Simulation summary

r2SCAN + defect scattering theory run on Zr3Al in Pm-3m (remark: not checked against measurements) finished: residual resistivity per at.% excess Zr in the dilute limit, with Zr_Al antisite defects = 12.9 micro-ohm cm, residual resistivity per at.% excess Al in the dilute limit, with Al_Zr antisite defects = 32.2 micro-ohm cm
r2SCAN + defect scattering theory run on Si1 Zr2 in I4/mcm (remark: not checked against measurements; this defect holds the excess only below a site fraction of about 7e-05 at 400 °C) finished: off-stoichiometry residual resistivity coefficient per at.% Zr excess, for Zr-rich material with V_Si vacancies at low defect concentration = 23.1 micro-ohm cm